At the HSE06 level, ordered Mg0.8Zn0.2S0.4Se0.6 (Imm2) (+1.5% biaxial (001) strain at constant perpendicular cell length) shows a calculated minimum direct energy gap of 3.481 eV.

According to WC, Ba3MgCd2O6 (C2) has an E_mix (ref. BaMgO2 and BaCdO2, both P3121) of 1.419 meV atom⁻¹.

At the BLYP level, ordered Zn0.5Hg0.5TiO3 (R3) shows a ΔH_f of -2.36 eV/atom.

According to AM05, RuRh3 (P-6m2) has a DOS within ~0.2 eV of E_F of 1.341 states/eV per atom and an average v_F of 4.029 10⁵ m/s.

At the r2SCAN level, Sr3Al2As4 (C2/c) (at p = 0.5 GPa) shows a static dielectric constant κ of 15.3.

At the LDA level, hcp Ag (P63/mmc) (-2% biaxial strain parallel to (11-20)) (remark: without LO-TO splitting) shows a highest Γ-point phonon frequency of 214 cm^-1.

According to r2SCAN, PbCd5Te2S4 (P1) has a bulk modulus of 40 GPa.

At the DD-r2SCANH level, HgAlSeBr (Cm) shows a calculated electronic band gap of 3.18 eV.

According to LDA, Zn4GaSi (Pmmm) has a DOS within ~0.2 eV of E_F of 0.321 states/eV per atom.

According to HSE06+D3, VAsO5 (P4/nmm) (cell parameters taken from VPO5) has a calculated electronic band gap of 3.58 eV.

At the PET-MAD-S 1.6+D3(BJ) (machine-learned potential) level, ScRhTe (F-43m) (+1.5% biaxial strain parallel to (001)) shows a volume of 20.7 Å3/atom.

At the r2SCAN+D3(BJ) level, MoIr2CuAl4 (P4mm) shows a ΔH_f of -0.59 eV/atom.

At the N12 level, ordered SrZnInAl1.5Ga0.5 (C2) shows a volume of 21.7 Å3/atom.

At the r2SCAN+rVV10 level, SnGeBi2Te5 (R3m) (uniaxial strain ∥ [1-100]: +1.6%) shows an avg. transverse strain ε_T of -0.487 %.

At the rVV10 level, Hf2SnS3Se3 (P3m1) (+3% biaxial strain parallel to (0001)) shows an energy difference ΔE with respect to the unstrained lattice of 17.59 meV atom⁻¹ and an average in-plane stress (tensile positive) of 3.656 GPa.

According to r2SCAN, Zr2TiAg (P4/mmm) has a volume of 20.1 Å3/atom.